Hf2Ag intermetallic (I4/mmm, no. 139), r²SCAN geometry by HSE06 → G/A (ballistic) across (001) 0.285 ×10¹⁵ S/m², G/A (ballistic) across (100) 0.370 ×10¹⁵ S/m², G/A (ballistic) across (110) 0.384 ×10¹⁵ S/m², G/A (ballistic) across (101) 0.363 ×10¹⁵ S/m², G/A (ballistic) across (111) 0.381 ×10¹⁵ S/m²
Zr6CoAs2 (zirconium cobalt arsenide) (P-62m, no. 189), r²SCAN geometry by HSE06 → G/A (ballistic) across (0001) 0.764 ×10¹⁵ S/m², G/A (ballistic) across (10-10) 0.235 ×10¹⁵ S/m², G/A (ballistic) across (11-20) 0.236 ×10¹⁵ S/m², G/A (ballistic) across (10-11) 0.685 ×10¹⁵ S/m²
HfPtGa (P-62c), r2SCAN structure by r²SCAN → G/A (ballistic) across (0001) 0.303 ×10¹⁵ S/m², G/A (ballistic) across (10-10) 0.115 ×10¹⁵ S/m², G/A (ballistic) across (11-20) 0.120 ×10¹⁵ S/m², G/A (ballistic) across (10-11) 0.216 ×10¹⁵ S/m²
CaCoSi (calcium cobalt silicide) (P4/nmm, no. 129), r²SCAN geometry by r²SCAN (remark: without dispersion, so weakly bound layers or chains may lie too far apart) → G/A (ballistic) across (001) 0.491 ×10¹⁵ S/m², G/A (ballistic) across (100) 0.394 ×10¹⁵ S/m², G/A (ballistic) across (110) 0.436 ×10¹⁵ S/m², G/A (ballistic) across (101) 0.442 ×10¹⁵ S/m², G/A (ballistic) across (111) 0.448 ×10¹⁵ S/m²
HfB12 (hafnium boride) (Fm-3m, no. 225), r²SCAN geometry by PBEsol → G/A (ballistic) across (001) 0.508 ×10¹⁵ S/m², G/A (ballistic) across (110) 0.584 ×10¹⁵ S/m², G/A (ballistic) across (111) 0.607 ×10¹⁵ S/m²
YAu2Si2 (yttrium gold silicide) (I4/mmm, no. 139) by r2SCAN + SOC (remark: not checked against measurements) → G/A (ballistic) across (001) 0.426 ×10¹⁵ S/m², G/A (ballistic) across (100) 0.413 ×10¹⁵ S/m², G/A (ballistic) across (110) 0.404 ×10¹⁵ S/m², G/A (ballistic) across (101) 0.424 ×10¹⁵ S/m², G/A (ballistic) across (111) 0.412 ×10¹⁵ S/m², average Sharvin conductance per unit area over all plane orientations 0.427 ×10¹⁵ S/m²
Zr3Cu4Si4 (zirconium copper silicide) (Immm, no. 71), structure optimized with r2SCAN, axes chosen so that c > b > a by HSE06 → G/A (ballistic) across (001) 0.388 ×10¹⁵ S/m², G/A (ballistic) across (100) 0.338 ×10¹⁵ S/m², G/A (ballistic) across (010) 0.450 ×10¹⁵ S/m², G/A (ballistic) across (110) 0.372 ×10¹⁵ S/m², G/A (ballistic) across (101) 0.339 ×10¹⁵ S/m², G/A (ballistic) across (011) 0.435 ×10¹⁵ S/m²
Cu2Al3 intermetallic (P-3m1, no. 164) by HSE06 (remark: not checked against measurements) → G/A (ballistic) across (0001) 0.552 ×10¹⁵ S/m², G/A (ballistic) across (10-10) 0.573 ×10¹⁵ S/m², G/A (ballistic) across (11-20) 0.564 ×10¹⁵ S/m², G/A (ballistic) across (10-11) 0.565 ×10¹⁵ S/m², average Sharvin conductance per unit area over all plane orientations 0.548 ×10¹⁵ S/m²